First-principles data

K2TaSbO6 (space group Fm-3m) was studied in DFT (r2SCAN), where its volume equals 13 Å³/atom. Within r2SCAN+rVV10, Si2Te3 (space group P-31m) is found to have a volume of 33 Å³/atom. Within DFT (r2SCAN), ZrNbReSiO<sub>10</sub> (space group P4<sub>2</sub>) is found to have a volume of 13 Å³/atom. Within DFT (r2SCAN), ScZr<sub>2</sub>N<sub>2</sub> (space group Immm) is found to have a volume of 15 Å³/atom. Within r2SCAN+U, LiNiCr(PO<sub>4</sub>)<sub>2</sub> (space group Pc) is found to have a volume of 10 Å³/atom. Sr<sub>18</sub>NiTi<sub>8</sub>O<sub>36</sub> (space group Fmmm) was studied in DFT (r2SCAN), where its volume equals 13 Å³/atom. ZnAlSbTe (space group Pca2<sub>1</sub>) was studied in DFT (r2SCAN), where its volume equals 29 Å³/atom. CaIn<sub>2</sub>O (space group P4/nmm) (no spin) was studied in DFT (r2SCAN), where its volume equals 20 Å³/atom. Within rev-vdW-DF2, Li2MgPd2 (space group R-3m) is found to have a volume of 15 Å³/atom. Within DFT (r2SCAN), Sc15Ti16N32 (space group P-4m2) is found to have a volume of 10 Å³/atom. ScZrCN (space group R3m) was studied in DFT (r2SCAN), where its volume equals 12 Å³/atom. Within DFT (r2SCAN), Na2Ca2N (space group R-3m) is found to have a volume of 29 Å³/atom. CaSc3O2N2 (space group R-3m) was studied in DFT (r2SCAN), where its volume equals 12 Å³/atom. Li<sub>6</sub>Mg<sub>2</sub>Ta<sub>5</sub>Sb<sub>5</sub>O<sub>30</sub> (space group P1) was studied in DFT (r2SCAN), where its volume equals 11 Å³/atom. Within hybrid DFT (HSE06), orthorhombic MgSiN2 (space group Pna21) is found to have a volume of 11 Å³/atom. Li<sub>7</sub>CN<sub>2</sub> (space group P4/mmm) was studied in DFT (r2SCAN), where its volume equals 14 Å³/atom.